First-principles data

We ran r2SCAN with a full core hole on an O atom (neighbours Ga at 1.83 Å (which has 4 O), Ga at 1.90 Å (5 O), Zn at 1.97 Å (4 O)) in low-density amorphous structure of InGaZnO<sub>4</sub> at 5.53 grams per cubic centimetre (no defects, quench #4, broadening = 1 eV, energy calibrated to expt. ZnO peak) (remark: such values missed their lab check; a learned potential made the glass) and found that its E<sub>onset</sub> (O K-edge, σ = 0.25 Mb) is 532.54 eV, its O K-edge XAS centroid (528–548 eV) is 538.66 eV, its position of the 1st of 2 absorption peaks at the O K edge is 535.1 eV and its energy position of oxygen K-edge XANES peak 2 of 2 is 538.2 eV.